Simulation summary

CaPbScIn (F-43m) by r²SCAN => density of states within about 0.2 eV of the Fermi level 0.664 states/eV per atom, mean Fermi velocity 5.563 10⁵ m/s
orthorhombic Ga2InZnBa (Imm2) by r²SCAN => density of states within about 0.2 eV of the Fermi level 0.347 states/eV per atom, Drude plasma energy (mean over directions) 5.157 eV, resistivity times mean free path, ρλ (mean over directions) 15.97 10⁻¹⁶ Ω m²
Ti2Rh (I4/mmm), +1% biaxial strain in the (100) plane by HSE06 => density of states within about 0.2 eV of the Fermi level 0.337 states/eV per atom, mean Fermi velocity 5.354 10⁵ m/s, energy relative to the unstrained cell 3.279 meV/atom, mean in-plane stress, positive in tension 3.499 GPa
trigonal MoZrSe3Te (P3m1) by TM => density of states within about 0.2 eV of the Fermi level 0.335 states/eV per atom